Simulation summary

| formula | system | theory | remark | log10 of the rate constant of crossing the barrier in s⁻¹ (from the adsorbed state, 400 °C) |
|---|---|---|---|---|
| α-cristobalite SiO2(101) with 4.9 single silanols per nm² | reaction O-MoCl4* + H2O2 → O-MoCl3(OOH)* + HCl (co-reactant's ligand exchange; following O-H* + MoCl5 → O-MoCl4* + HCl; the grafted Mo is bonded to one O of the surface), 1.63 nm² cell | transition-state theory on r²SCAN+rVV10 | this method missed its lab check on barriers; a lower path may exist; the products lie above the transition state; the saddle may be that of another motion | 8.3 |